Simulation summary

| crystal | space group | functional | result |
|---|---|---|---|
| FrAlCr$_2$O$_8$ | P$\bar{3}$m1, #164 | r2SCAN+U | E$_{hull}$ 0.0 meV per atom; mass per unit volume 3.90 g/cm3; formation energy E$_f$ calculated with spin–orbit coupling (SOC) -2.152 eV per atom |
| La$_2$MgZnSe$_5$ | Cmc2$_1$, #36 | r2SCAN meta-GGA | E$_{hull}$ 17 meV per atom; E$_{coh}$ per atom 4.43 eV per atom; mass per unit volume 5.75 g/cm3 |
| Ba$_2$HoNbO$_6$ | Fm$\bar{3}$m, #225 | r2SCAN meta-GGA | NN Nb–O separation 2.00 Å; NN Ho–O separation 2.22 Å; NN Ba–O separation 2.99 Å |
| ordered Ni$_3$Ge$_{0.8}$Si$_{0.2}$ | P4/mmm, #123 | r2SCAN meta-GGA | electric field gradient V$_{zz}$ at Si -0.37 ×10²¹ V/m²; (V$_{xx}$ − V$_{yy}$)/V$_{zz}$ at the Si site 0.00 |